According to DFT-PBEsol, W2Nb [Cmcm] has a V/N of 16.2 Å³/atom.